Computed values

* Co2RhFe in I-4m2: PET-OMat-S (machine-learned potential) volume per atom 12.1 Å3/atom